Mg3La4Ge [P4/mmm] by r²SCAN → volume 30.1 Å³ per atom
Y2NiIn [P21/m] by r²SCAN → volume 23.1 Å³ per atom
ordered HfGe0.5Si0.5O4 [I-4] by GGA-PBEsol → volume 9.9 Å³ per atom
Al6Si5 [R-3c], at 15 GPa by HSE06 → volume 16.6 Å³ per atom
NbCu3Al [Cmcm], -1.5% [001] uniaxial strain by r²SCAN → volume 13.4 Å³ per atom
FeCo3Ni3 [P63/m], -3.6% biaxial strain in the (0001) plane by MACE-MPA-0 (machine-learned potential) → volume 10.5 Å³ per atom
Hf3AlP [Cmcm] by HSE06 → volume 19.8 Å³ per atom
V2Al [Cmcm] by HSE06 → volume 13.7 Å³ per atom